| crystal | system | method | remark | solution energy (taking up bixbyite Lu2O3 and giving off rutile TiO2) [eV per Lu] | vacuum-level offset of the doped film minus that of the undoped film (dopant-side face relative to the opposite face) [eV] |
|---|---|---|---|---|---|
| suspended 6-cation-layer-thick TiO2 membrane cut parallel to the (101) plane of anatase (I41/amd) | 2×1 supercell, non-passivated, 2 Lu_Ti and 1 V_O in each 39 Å² cell, dopants placed in the outermost cation layer | r2SCAN on r2SCAN+rVV10 geometries | not checked against measurements | 0.881 | -1.05 |